Formula	Symmetry	System	Functional	Remark	Result
body-centered cubic tungsten	-	W-vacancy-assisted migration of W-site Ag, path: the lowest for long-range travel	PBEsol	-	activation barrier for hopping 1.76 eV
fluorine-terminated m-HfO2(-111) with a F surface density of 18.3 nm⁻²	-	ligand transfer F* + SiCl2(CH3)2 → Cl* + SiFCl(CH3)2, which hands Cl to a top Hf atom (originally bonded to 5 F and 3 O), A = 1.31 nm² per surface cell	HSE06-D3(BJ)//r2SCAN+rVV10	r2SCAN+rVV10 missed its lab check on barriers; a lower path may exist; includes a rearrangement after desorption; the starting site has a lower form; the surface is metastable, as it has a lower form	max_(i<j) (Ej − Ei) along the reaction path, including desorption 1.43 eV
NiCl2 (10-14) surface	-	reaction Ni(OiPr)2* → Ni vacancy + Ni(OiPr)2(g) at a top Ni atom (originally bonded to 5 Cl), A = 1.44 nm² per surface cell	ωB97M-V//r2SCAN+rVV10	not checked against measurements	desorption energy of the etching product 3.92 eV
amorphous Al2O3 with 7.2 OH groups/nm²	-	C atom (bonded to 3 H and C; one of 3 alike) of intact adsorbed AlEt3, surface coverage 0.90 nm⁻²	r2SCAN ΔSCF on r2SCAN+rVV10 geometries	not checked against measurements; one small patch, and a learned potential made the glass; the surface is metastable, as it has a lower form	C 1s core-level shift (CLS) referenced to the C atom with 3 H and one C as neighbors in an isolated triethylaluminum (TEA) molecule -1.34 eV; initial-state part of the C 1s shift (relative to C bonded to 3 H and C in gaseous AlEt3) -0.35 eV; final-state (screening) part of the C 1s shift (relative to C bonded to 3 H and C in gaseous AlEt3) -0.99 eV
supported Ni_3 cluster on bare NiAl(110)	-	not reacted with the substrate	RPBE	the same calculation in r2SCAN+rVV10 missed its lab check	energy of the heaped or upright form less the flat-lying form 1.68 eV
zirconium trialuminide (Al3Zr)	I4/mmm	vacancies created by randomly removing Al atoms, Al3Zr-type structure, defects on 8% of Al positions, 5.8 per 100 lattice sites overall, static atoms, direction-averaged	r2SCAN + Kubo-Greenwood on PBEsol geometries	not checked against measurements	residual resistivity ρ0 126 micro-ohm cm; concentration-normalised residual resistivity of the defects 22 μΩ cm per % of sites
MgO	Fm-3m	interstitial B, charge +3, no free-carrier scattering, 1e20 defects/cm³	r2SCAN + T-matrix and Boltzmann transport	this method missed its lab check on dopants that give free carriers; the defect's scattering is probably a little low	reduction in lattice thermal conductivity at 300 K 34 %; defect-induced thermal resistivity at 300 K 9.5 m K/kW
gas-phase dissociative ionization e⁻ + InMe(nPr) → In(nPr) + CH3⁺ + 2 e⁻	-	-	B2GP-PLYP-D3(BJ)//ωB97X-D3(BJ)	not checked against measurements	minimum energy thermochemically required for the reaction at 0 K 10.82 eV
isolated system of one neutral calcium atom and one neutral nickel atom	-	lowest-energy spin-unrestricted solution found	scalar-relativistic LDA	unlike r2SCAN's	twice the total spin projection (2S_z) at 0.4 Å 0.00
(0001) face of bare cobalt	-	ordered monolayer of the phosphonic acid C8H19O3P (R-PO(OH)2 → RPO3* + H2, R = octyl)	rev-vdW-DF2	not checked against measurements; a small difference, which magnifies errors	energy change per molecule added on taking the packing density from 3.17 to 3.81 per nm² (negative if energy is released) -0.4 eV; energy change per molecule added on taking the packing density from 3.81 to 4.76 per nm² (negative if energy is released) -4.0 eV
reaction Ir(EtCp)(chd)(g) + 69/2 O3(g) → Ir(s) + 13 CO2(g) + 69/2 O2(g) + 17/2 H2O(g)	-	chd: 1,3-cyclohexadiene	ωB97M-V with measured sublimation enthalpies	this method missed its lab check	ΔHr at 298 K -140.01 eV
splitting of CH2NH* into CH2* and NH* on the TaSi2(10-12) surface with silicon as the outermost layer	-	-	optB88-vdW//rev-vdW-DF2	the same calculation in rev-vdW-DF2 missed its lab check; the surface itself rearranges	activation energy from the adsorbed reactant 0.97 eV; ETS − E(gas-phase reactant) -1.10 eV